LaZnNiGe₂ in I-4m2, (100) slab, slab thickness = 8.3 Å | DFT (LDA) | E_vac − EF 4.07 eV
MnNi₂Al₃, (110) thin film, about 8 Å thick, with zinc in place of the outermost aluminum | HSEsol | calculated bandgap 0.00 eV